Calculated properties

Crystal  Space group  Case  Theory  Remark  Result
isolated Co adatom on Cu(111) with 25% Bi in the top layer  -  -  transition-state theory on r2SCAN+rVV10  not checked against measurements; the added element's arrangement is assumed  hop frequency per pathway in the easiest direction at 25 °C 16000 s⁻¹; hop frequency per pathway in the easiest direction at 100 °C 730000 s⁻¹; hop frequency per pathway in the easiest direction at 250 °C 5.5e+07 s⁻¹; hop frequency per pathway in the easiest direction at 400 °C 6.1e+08 s⁻¹
hydroxylated (0001) slab of wurtzite ZnO (bridging OH: 5.6 nm⁻²)  -  surface O atom (bonded to H and 2 Zn; 0.2 Å above the adsorbate-free surface's top heavy atom; one of 2 alike) beside intact adsorbed pyridine, adsorbed at a surface density of 0.92 × 10¹⁴ per cm²  r2SCAN on r2SCAN+rVV10 geometries  the slab has an unscreened polarization field; a bond of the surface opens  ground-state Bader charge of O -1.27 e; Bader charge on core-ionised O, counting the hole's positive charge -0.80 e; difference between the highest and lowest initial-state O 1s shifts of like atoms 0.05 eV
amorphous In-Zn-O with In:Zn = 2:1  -  O atom (of a hydroxyl; neighbours Zn at 2.11 Å (which has 4 O), In at 2.35 Å (6 O), In at 2.44 Å (6 O); H at 0.972 Å; 0.97 Å from the defect) at interstitial H (charge +1; as a hydroxyl; nearest metals Zn at 2.4 Å, In at 2.8 Å, In at 2.8 Å, In at 2.9 Å and In at 3.2 Å), broadening of 1 eV, energy axis shifted so the ZnO peak matches experiment  LAK with a full core hole on r2SCAN geometries  such values missed their lab check; a learned potential made the glass  O K-edge absorption onset at a cross section of 0.25 Mb 533.16 eV; centre of gravity of the oxygen K-edge X-ray absorption spectrum over 528–548 eV 538.83 eV; O K-edge XAS peak position (1st of 3 peaks) 535.5 eV; position of the 2nd of 3 oxygen K-edge absorption peaks 539.0 eV; O K-edge XANES peak position (peak 3 of 3) 540.7 eV
amorphous In-Ga-O with In:Ga = 1:5  -  O atom (bonded to 3 Ga; 2.77 Å from the defect) (the higher in coupling of 2 such) at an O vacancy with one H 2.9 Å away (charge -1; as H on metal; the missing O was bonded to 4 Ga; the metals nearest to the vacant site are Ga at 1.4 Å, Ga at 1.5 Å, Ga at 2.4 Å, Ga at 3.5 Å and Ga at 3.8 Å)  HSE06 on r2SCAN geometries  such values missed their lab check; a learned potential made the glass; metals trap two of the electrons, and in HSE06 such forms are almost never as stable as charge +1  nuclear quadrupole coupling constant C_Q of ¹⁷O 6.81 MHz
In-Ga-Zn oxide (amorphous, 3:1:2 metal atomic ratio)  -  Zn atom (bonded to 5 O and 1 H; to 6 O without the defect; 1.98 Å from the defect) at interstitial H (charge -1; as H on metal; nearest metals In at 1.8 Å, Zn at 2.0 Å, Ga at 2.7 Å, In at 2.8 Å and Zn at 2.9 Å)  r2SCAN  such values missed their lab check; a learned potential made the glass; usually not the lowest form at this charge; includes a lasting rearrangement of the glass  ⁶⁷Zn NQCC (C_Q) 15.0 MHz; EFG asymmetry parameter η 0.25
non-crystalline ZnSnO3  -  reaction Sn-O + HF → Sn-F + H-O of one molecule with one Sn-O bond, typical site, 2.08 Å Sn–O bond between the attacked Sn (bonded to 6 O) and the leaving O (bonded to 2 Zn and 2 Sn, at 100°, 102° and 129° to the bond), molecule absent  r2SCAN+rVV10  a learned potential made the glass  attacked-Sn Bader charge 2.52 e; Bader charge on the leaving O atom -1.29 e
OH/NH-terminated β-Si3N4(0001) (6.0 OH/nm², 6.0 NH/nm²)  -  etch step (*N)2SiF2 + HF(g) + H2O(g) → (*N)SiF3 + *NH + H2O(g) (HF breaking the Si-N back bond, with H2O as the proton's relay; once the site has reacted with 1 HF; the site also has a dative bond to *NH2), 1.50 nm² surface cell  rev-vdW-DF2//r2SCAN+rVV10  not checked against measurements; a better way to the gas may need less; the surface is metastable, as it has a lower form  desorption energy E_des of the volatile product 0.46 eV
aluminum nitride AlN  -  pair made of Zn at the Al position and Zr at the Al position, most stable configuration of each charge state  DD-r2SCAN  not checked against measurements  lowest principal elastic dipole moment at charge -1 and EF = Ev (positive sign: defect expands the lattice) 5.4 eV; intermediate principal value of the elastic dipole tensor (positive = expansive) for charge state -1, Fermi level at the VBM 25.4 eV; maximum principal elastic dipole, charge -1, EF − E_VBM = 0 (positive for expansion) 27.3 eV
dimerized (100) face of Si0.5Ge0.5, each dimer carrying OH on its silicon atom and H on its germanium atom, with the OH groups zigzagging from side to side along the row  -  F atom (in C4F6; bonded to C; F-C 1.39 Å; one of 3 alike) of reacted hexafluorobutadiene (inserted into a surface Ge-Si bond), adsorbed at a surface density of 0.82 × 10¹⁴ per cm²  HSE06 ΔSCF on r2SCAN+rVV10 geometries  its lab check passed, but had no case like this; one random arrangement of the alloy; other products may be lower  F 1s binding energy (referenced to the vacuum level of the adsorbate-free surface, calibrated to one measured line) 691.25 eV
oxygen vacancy in amorphous In–Hf–Zn–O (In:Hf:Zn = 3:1:2)  -  averaged over sites  HSE06  a learned potential made the glass; not checked against measurements  minimum activation energy for a single vacancy jump, charge state +2 0.54 eV
Be-doped layered hexagonal ZnO (25% of cation sites, layers held flat)  -  εxx = εyy = +3% referred to the wurtzite phase's (0001) plane, one SQS realization, Zn36Be12O48  HSE06 on r2SCAN+rVV10 geometries  not checked against measurements  E_VBM − E_VBM(wurtzite film), aligned at the anions 0.10 eV; anion-aligned CBM shift from the wurtzite film 0.18 eV
aqueous equilibrium [Pt(SO4)(H2O)3] + SO4²⁻ ⇌ [Pt(SO4)2(H2O)2]²⁻ + H2O  -  ligand, in any protonation state: sulfate  r2SCAN-D4/SMD//B3LYP-D4 with no outer waters  the same calculation in ωB97M-V/SMD missed its lab check; the method's mean absolute error on like measurements is 10.1 log units  base-10 logarithm of the binding constant K at 25 °C 12.5
clean rutile GeO2(110)  -  ordered monolayer of the phosphonic acid C18H39O3P (R-PO(OH)2 → RPO3H* + H*, R = octadecyl, H* on a surface anion)  BEEF-vdW on rev-vdW-DF2 geometries  not checked against measurements; sensitive to the slab's thickness; a small difference, which magnifies errors; at one density or more, protons moved, so the layer isn't quite the equation's product  energy change per molecule added on taking the packing density from 2.80 to 3.74 per nm² (negative if energy is released) -1.8 eV
reaction Ni(CH2CHCH2)(Cp)* → Ni(CH2CHCH2)* + (Cp)* on Si-terminated NiSi2(111) precovered with 5.2 CH2CHCH2 per nm²  -  surface cell area 1.15 nm²  harmonic transition-state theory on optB88-vdW//rev-vdW-DF2  the same calculation in rev-vdW-DF2 missed its lab check on clean surfaces' barriers; counts from the reactant's rearranged layer; the top may be too high, as its layer is in a higher form than the reactant's; the search may have missed a lower arrangement of the layer; a lower path may have been missed; only an estimate, as no saddle converged; may be too fast, as any rise to the separated fragments isn't counted  log10 of the probability of reaction per impinging gas molecule at 300 °C, provided the layer does not block it -34.6
gas-phase dissociative ionization e⁻ + SiMe2(OtBu) → SiMe(OtBu)⁺ + CH3 + 2 e⁻  -  -  CCSD(T)//ωB97X-D3(BJ)  not checked against measurements  thermodynamic energy threshold E_thr at 0 K 9.83 eV
monoclinic indium gallium zinc oxide InGaZnO4  P2/m  pair made of Hf at the In position and a Ga vacancy, with cation order, In site, 6×O, ⟨d⟩ = 2.19 Å, m = 0 μB (q = +2), 1 μB (q = +1), metastable structures for q = +2 and q = +1  HSE06  the same atoms are lower as another defect; the spin is unsure; may be a broken-symmetry spin state  ΔQ in the one-dimensional configuration coordinate diagram (+2/+1) 3.65 amu^½ Å; largest single-atom relaxation between charge states +2 and +1 0.25 Å
otherwise adsorbate-free Ge(001)-(2×1)  -  reaction Cl* + H* → HCl(g) (recombinative desorption) at facing atoms of two dimer rows (Ge-Cl and Sn-H), 2.56 nm² surface cell  RPBE//r2SCAN+rVV10  r2SCAN+rVV10 missed its lab check on barriers  activation energy Ea 0.91 eV; reverse barrier from the adsorbed products 0.28 eV; overall kinetic barrier for reaction and desorption (largest cumulative climb between any state and a later one) 0.91 eV
reactant complex of the gas-phase oxidative addition Ru(cymene) + CH3OH → RuH(cymene)(CH3O)  -  triplet; cymene: p-cymene  ωB97M-V//ωB97X-D3(BJ) (ωB97X-V for some structures)  not checked against measurements  ΔH(298 K) relative to separated reactants -60.4 kJ mol⁻¹
amorphous In-Ga-Zn oxide (In:Ga:Zn = 10:1:1)  -  O atom (neighbours In at 2.08 Å (which has 5 O), In at 2.09 Å (5 O), In at 2.19 Å (5 O), In at 2.39 Å (6 O)), defect-free, quenched sample 5  HSE06 ΔSCF on r2SCAN geometries  not checked against measurements; a learned potential made the glass  O 1s core-level shift (CLS) from the mean O binding energy in the pristine film 0.67 eV
amorphous In-Zn-O with In:Zn = 1:3  -  O atom (bonded to 1 In and 3 Zn; 3.70 Å from the defect) at an O vacancy holding two H (charge 0; as two H on metals; the missing O was bonded to 4 Zn; nearest metals Zn at 1.7 Å, Zn at 2.0 Å, Zn at 2.5 Å, Zn at 3.1 Å and Zn at 3.4 Å)  r2SCAN  such values missed their lab check; a learned potential made the glass; includes a lasting rearrangement of the glass  nuclear quadrupole coupling constant C_Q of ¹⁷O 1.74 MHz; EFG asymmetry parameter η 0.82
electron-impact cracking of Co(CF3)(CO)4 gas to Co(CO)4⁺ + CF3 + 2e⁻  -  -  r2SCAN-D4//ωB97X-D3(BJ)  not checked against measurements; a ground state's spin is unsure  thermodynamic energy threshold E_thr at 0 K 10.20 eV
gaseous ZnCl(iPr-amd)  -  name: chloro(N,N'-diisopropylacetamidinato)zinc  binary-encounter-Bethe (BEB) theory on G0W0 levels//ωB97X-D3(BJ)  not checked against measurements  electron energy at which the ionization cross section peaks 78 eV
Ti3SiC2  P63/mmc  Zn on Si's site  r2SCAN  not checked against measurements  Zn impurity formation energy, referenced to bulk Zn and bulk Si 0.62 eV
amorphous Ga-Zn-O with Ga:Zn = 1:1  -  Ga atom (bonded to 5 O at 1.84 to 2.20 Å), melt-quench model no. 6, without defects  r2SCAN with semicore states  such values missed their lab check; a learned potential made the glass  ⁷¹Ga quadrupolar coupling constant C_Q 24.2 MHz
HfZrO4  Pc  W on Hf's site next to Y on Zr's site, polar orthorhombic phase, Hf and Zr in alternate (001) planes, charge -1, spin 1, about C1 symmetry, nucleus: O with 1 W at 2.05 Å, 1 Hf at 2.14 Å and 1 Zr at 2.16 Å, 2.05 Å from the atom with the most spin  PBEsol on HSE06 geometries  -  Fermi contact hyperfine coupling a_iso of ¹⁷O 2.88 MHz; anisotropic ¹⁷O hyperfine coupling constant b (A∥ = a + 2b) 2.05 MHz; ¹⁷O quadrupolar coupling constant CQ 2.49 MHz; net unpaired spin inside the atomic Voronoi polyhedron 0.078 electrons
Ge  -  pair made of a Bi substitutional and a H interstitial, most stable configuration of each charge state  r2SCAN  -  lowest eigenvalue of the elastic dipole tensor in charge state 0 (positive for lattice expansion) 7.9 eV; intermediate eigenvalue of the elastic dipole tensor in charge state 0 (positive for lattice expansion) 7.9 eV; largest principal value of the elastic dipole tensor in charge state 0 (positive for lattice expansion) 10.6 eV
gaseous V(OMe)2  -  name: dimethoxovanadium  G0W0@ωB97X-D3(BJ)//ωB97X-D3(BJ)  not checked against measurements  binding energy of occupied level 1 counted down from the HOMO, degenerate levels counted once 7.4 eV; binding energy of occupied level 2 counted down from the HOMO, degenerate levels counted once 8.0 eV; binding energy of occupied level 3 counted down from the HOMO, degenerate levels counted once 10.3 eV; binding energy of occupied level 4 counted down from the HOMO, degenerate levels counted once 10.9 eV; binding energy of occupied level 5 counted down from the HOMO, degenerate levels counted once 14.6 eV; binding energy of occupied level 6 counted down from the HOMO, degenerate levels counted once 15.3 eV
extra Ni in BPSG doped at 3 B and 2 P per 14 Si  -  q = +2, midgap Fermi level, mean over the most stable site in each supercell  r2SCAN  not checked against measurements; the glass is a bond-switching model  solution energy relative to bulk Ni 3.18 eV; solution energy relative to a free nickel atom -1.41 eV
hexagonal vanadium silicide VSi2  P6_222  free-standing 0.61 nm diameter [0001] nanowire, longitudinal transport at 300 K, one 15-atom V5Si10 unit per period  RPBE on rescaled r2SCAN geometries  not checked against measurements; partly reconstructed from the ideal cut; functionals differ widely on its moments; its moments gain little, and may vanish with more k-points  ballistic conductance for a Fermi level shift of -0.2 eV 1.17 G₀; ballistic conductance for a Fermi level shift of -0.1 eV 1.34 G₀; ballistic conductance for a Fermi level shift of +0.1 eV 2.03 G₀; ballistic conductance for a Fermi level shift of +0.2 eV 1.54 G₀
protonolysis reaction MoF5 + (CH3)3CNH2 → Mo((CH3)3CNH)F4 + HF in the gas phase  -  -  PW6B95-D3(BJ)//ωB97X-D3(BJ)  the same calculation in ωB97M-V missed its lab check on activation energies  ΔH‡(298 K) relative to separated reactants on the doublet surface -16.7 kJ mol⁻¹
zinc selenide ZnSe  -  pair made of In at the Zn position and Li at the Zn position, charge 0, Cs symmetry, local vibrational mode: the highest of 3  PBEsol at r2SCAN's lattice  -  harmonic frequency calculated in the 64-atom host supercell with one k-point 400 cm⁻¹
Al_i in amorphous Hf2Si2O5N2  -  total charge +1, sample mean over the set of cells  r2SCAN  not checked against measurements; a learned potential made the glass; a lower path may be missing; charge or spin leaves the guest in some cells  migration energy barrier to a distance of 10 Å, referenced to the lowest site 3.72 eV